* ordered ZnSe$_{0.25}$Te$_{0.75}$ (Pmm2): DFT-PBEsol (remark: doubtful) static dielectric constant 11.4
* H$_4$PbNCl$_3$ (R3), +2.25% shear strain between [1-100] and [0001]: DFT-PBEsol static dielectric constant 15.6